First-principles data

aqueous [Sn(OH)2(H2O)4]²⁺ ion, octahedral, S = 0
functional: B3LYP-D4/C-PCM with 12 explicit outer waters
mean Sn–OH bond distance: 2.015 Å
average Sn–Ow bond distance: 2.139 Å
average hydrogen-bond number ⟨NHB⟩ (donor: solute, acceptor: outer waters): 10
average number of hydrogen bonds accepted from outer-sphere water molecules: 4